Q: What does PBEsol give for BeSc2P2S (space group P-6m2) (at 1.5 GPa)?
A: The theoretical energy band gap is 0.3 eV.

Task: estimate the PBEsol result for ordered Ge₀.₅Si₀.₅O₂ (space group Cc, No. 9) (-1% equibiaxial strain in (100)).
Answer: theoretical min. direct gap 4.434 eV

Q: What does SevenNet-l3i5 (machine-learned potential) give for Nb2V2GeSi (space group P4mm)?
A: The V/N is 15 Å3/atom.

Task: estimate the PBEsol result for MoTi (space group Pm3̄m, No. 221) (in the unit cell of NbTi) (remark: doubtful).
Answer: transverse elastic wave velocity in the polycrystal 1.290 km/s and ΘD (elastic) 171.2 K

Task: estimate the MACE-MPA-0 (machine-learned potential) result for AgMgAsS₃ (space group Cc, No. 9).
Answer: bulk modulus 35 GPa

Q: What does PBE give for InGaN2 (space group P3m1) (+3% biaxial strain in the (11-20) plane)?
A: The (112̄0) out-of-plane strain is -1.910 %.

Q: What does rev-vdW-DF2 give for BVSi₂ (space group R3m, No. 160) (at p = 8 GPa)?
A: The D(E) averaged from about 0.2 eV below to about 0.2 eV above EF is 0.438 states/eV per atom and the mean Fermi speed is 4.713 10⁵ m/s.

Task: estimate the LDA result for InAg3 (space group Fm-3m) (on the lattice of InSn3).
Answer: theoretical energy band gap 0.0 eV

Task: estimate the SevenNet-l3i5 (machine-learned potential) result for HfZrRe₂Si₂ (space group P6̄2m, No. 189).
Answer: V/N 16 Å3/atom

Task: estimate the MACE-MPA-0 (machine-learned potential) result for WCrN (space group P4/nmm, No. 129).
Answer: single-crystal elastic constant C44 45.09 GPa, Voigt-Reuss-Hill Poisson ratio ν_VRH 0.359, isotropic aggregate VP 5.134 km/s, transverse elastic wave velocity in the polycrystal 2.405 km/s and ΘD (elastic) 363.2 K

Q: What does MACE-MPA-0+D3(BJ) (machine-learned potential) give for GaAlP2 (space group Cm) (Cm order with 50% unlike pairs)?
A: The E_rel (reference: Cm ordering, 44% unlike pairs) is -0.176 meV per atom.

Task: estimate the r2SCAN result for a two-dimensional structure of VWSe₄.
Answer: D(E) averaged from about 0.2 eV below to about 0.2 eV above EF 0.331 states/eV per atom, spin polarisation of the electronic states near the Fermi level -29.48 % and maximum atom-resolved spin moment 0.955 μB

Q: What does PBE give for VFe6Co5 (space group Cmmm) (+2.25% shear strain between [100] and [010]) (remark: doubtful)?
A: The average nearest-neighbour interatomic distance is 2.455 Å, the minimum first-shell distance around Co is 2.450 Å and the longest center-to-vertex distance in the Co coordination polyhedron is 2.500 Å.

Q: What does PET-MAD-S 1.6 (machine-learned potential) give for ThO2 (space group Fm-3m) (+5.4% shear strain between [001] and [110])?
A: The strain energy is 7.339 meV per atom and the τ is 2.731 GPa.

Q: What does PBE give for chromium(III) nitride (space group P6̄m2, No. 187) (-2.4% equibiaxial strain in (112̄0))?
A: The D(E) averaged from about 0.2 eV below to about 0.2 eV above EF is 0.713 states/eV per atom, the mean Fermi speed is 3.331 10⁵ m/s, the strain energy is 27.61 meV per atom and the average in-plane stress (σxx + σyy)/2 (tensile > 0) is -22.76 GPa.

Q: What does r2SCAN+rVV10 give for ZrTiTe4 (space group P-3m1) (remark: doubtful: it includes the strain energy of another functional's geometry)?
A: The ΔEf is -0.9 eV atom⁻¹.